Q: What does r²SCAN+rVV10 give for Pt(001)/ReB$_2$(10−10)?
A: The work of separation is 5.25 J/m², the work of adhesion (at most twice the metal's surface energy) is 5.00 J/m², the contact angle is 0 degrees and the spacing is 1.91 Å.

Q: What does r²SCAN+rVV10 with HSE06 band edges give for R-3m PtCoO2(0001) on Cmcm Ta3N5(001) (remark: this method failed a lab check: a barrier's change between two metals on one substrate)?
A: The electron barrier is 0.48 eV and the hole barrier is 1.75 eV.

Task: estimate the r²SCAN+rVV10 result for hexagonal Cd(0001) deposited on trigonal SrGeTeO$_6$(0001) (remark: this method failed a lab check: work of separation).
Answer: work of separation 0.63 J/m²

Task: estimate the r²SCAN+rVV10 result for Fm-3m HfN(100) on I222 Ag2BaSnSe4(001).
Answer: shortest distance across 2.72 Å and interface dipole -1.81 eV

Q: What does HSE06 + spin-orbit coupling give for the GaAsSb (37.5% Sb)/HgMgS (31.25% Hg) interface on a (110) GaAs$_{0.625}$Sb$_{0.375}$ substrate (remark: this method failed a lab check: barrier for electrons)?
A: The electron barrier from the first layer into the second is -0.224 eV.

Task: estimate the r²SCAN+rVV10 result for cubic NdMg$_2$(110) deposited on cubic Gd$_3$Ga$_5$O$_{12}$(110) (remark: this method failed a lab check: work of separation).
Answer: work of separation 2.76 J/m²

Task: estimate the r2SCAN result for Ti$_3$Pt$_5$ in contact with AlGaAs$_2$(001).
Answer: interface energy 0.94 J/m²

Task: estimate the r²SCAN with HSE06 band edges result for Sb3Hf on amorphous HfO2 (remark: a learned potential made the glass; doubtful).
Answer: hole barrier 3.68 eV

Task: estimate the r²SCAN+rVV10 result for hexagonal HfB$_2$(0001) deposited on hexagonal SrP(10-10).
Answer: shortest distance across 2.00 Å and interface dipole 3.94 eV

Q: What does r²SCAN+rVV10 with HSE06 band edges give for F-43m BAs(111)B on Cm ScAl3N4(010) [wurtzite (11-20)]?
A: The valence offset (film less substrate) is 2.93 eV and the conduction offset (film less substrate) is -0.35 eV.

Q: What does r²SCAN+rVV10 give for cubic HfN(100) deposited on cubic Th$_3$P$_4$(100)?
A: The shortest distance across is 2.58 Å and the interface dipole is -0.44 eV.

Task: estimate the r²SCAN+rVV10 with HSE06 band edges result for monolayer Sb2Te3 on AuIn2(111) (remark: this method failed a lab check: a barrier's change between two contacts, against spectra).
Answer: electron barrier -0.21 eV and hole barrier 0.944 eV

Q: What does r²SCAN+rVV10 with HSE06 band edges give for Pbca HfO2(011) on R-3c CaCO3(10-11)?
A: The valence offset (film less substrate) is -0.05 eV and the conduction offset (film less substrate) is -1.17 eV.

Q: What does HSE06 give for interfacial Al_Si in the graded model of SiO$_2$ on Si(001) (1.69×10¹⁴ atoms/cm²) (remark: includes band bending; an idealized interface; this method failed its lab check)?
A: The potential step from the dopant (rise of SiO2's bands against Si's) is 0.58 eV.

Q: What does r²SCAN+rVV10 give for orthorhombic PtGe$_2$(010) deposited on cubic MgO(100) (remark: this method failed a lab check: work of separation)?
A: The work of separation is 0.73 J/m².

Q: What does r²SCAN+rVV10 give for SnSe(010) (Cmcm) deposited on orthorhombic RuAs$_2$(101)?
A: The work of separation is 1.26 J/m², the shortest distance across is 2.67 Å and the interface dipole is -0.48 eV.

Task: estimate the r²SCAN with HSE06 band edges result for Ru2P on SiGe(001) (remark: this method failed its lab check).
Answer: electron barrier 0.65 eV and hole barrier 0.39 eV

Task: estimate the HSE06 result for cubic BeTe(110)/tetragonal AlInP$_2$(100) [zincblende (110)], coincidence cell 2 (remark: not checked against measurements).
Answer: valence offset (film less substrate) 0.44 eV and conduction offset (film less substrate) 0.64 eV

Task: estimate the HSE06 + spin-orbit coupling result for the In$_{0.9375}$Ga$_{0.0625}$As$_{0.25}$P$_{0.75}$/InP interface on a (001) InP substrate.
Answer: electron barrier from the first layer into the second 0.115 eV, hole barrier from the first layer into the second 0.157 eV, theoretical first layer's gap 1.113 eV and theoretical second layer's gap 1.384 eV

Task: estimate the r²SCAN+rVV10 result for monoclinic TaAs$_2$(20-1) deposited on tetragonal AgAlSe$_2$(110) (remark: this method failed a lab check: work of separation).
Answer: work of separation 0.94 J/m²

Q: What does r2SCAN give for substitutional Zr on the Co site at the CoSi$_2$(001)/Si(001) interface with a half-filled Co layer (1.69×10¹⁴ atoms/cm²) (remark: another sort of site lies lower; a lone dopant may differ; an idealized interface; this method failed its lab check)?
A: The electron barrier is 0.13 eV and the hole barrier is 0.65 eV.

Task: estimate the r²SCAN with HSE06 band edges result for Y in contact with InGaP$_2$(110) (remark: this method failed a lab check: a barrier's change between two contacts on one III–V crystal; this method failed a lab check: a barrier's change between two nitrides or other such compounds on Si or Ge).
Answer: electron barrier 0.74 eV and hole barrier 0.99 eV

Q: What does r2SCAN give for Pd/GaAs junction, Pd(001) on GaAs(001), with Be_Ga at the interface (0.78×10¹⁴ atoms/cm²) (remark: a nearly equal site gives another shift; an idealized interface; this method failed its lab check on Si and Ge)?
A: The shift of the electron barrier (doped less clean) is -0.03 eV.

Q: What does r²SCAN+rVV10 with HSE06 band edges give for TiO (20-1) on a Cu2ZnGeS4 (110) substrate (remark: this method failed a lab check: a barrier's change between two metals on one substrate)?
A: The electron barrier is 0.56 eV and the hole barrier is 1.10 eV.